Simulation summary

Calculations on the NbC(0001) surface in #194 (film thickness 6.7 Å) with PBE yield a D(E) averaged from about 0.2 eV below to about 0.2 eV above E_F of 0.325 states/eV per atom.